crystal & system & method & mean net atomic charge (Bader) before modification, surface Hf that gains 1 added S neighbours [e] & q_Hf from Bader analysis, averaged over surface Hf with 1 bonded added S, after modification [e] & average initial length of the Hf–O back bonds left unbroken by the modification, for surface Hf atoms that bond to 1 added S [Å] & mean Hf–O back-bond length after modification, intact back bonds of surface Hf bonded to 1 added S [Å] \\
\hline
initially bare monoclinic HfO2(-111), after replacing 1.5 O per nm² by S & 1.31 nm² cell & r2SCAN+rVV10 & 2.69 & 2.63 & 2.106 & 2.094 \\